DFT results

One H2 molecule in a-SiN:H ([H] = 20 at.%, cell composition Si44N62H26) (at one cell's lowest site, centred 2.2 Å from the nearest atom of the undisturbed glass, closest contact H to H 2.15 Å) was studied in r2SCAN on r2SCAN+rVV10 geometries (remark: not checked against measurements; the glass is a bond-switching model), where its insertion energy (from the gas phase, negative when bound) equals 0.12 eV. Within hybrid DFT (HSE06), a N-on-Al antisite in wurtzite AlN (net spin 2 μB at charge -2 and 1 μB at charge -3, in a metastable form at charge -3) (remark: such values missed their lab check) is found to have a full width at half maximum of the emission band at 0 K for hole capture at charge -3 of 0.58 eV.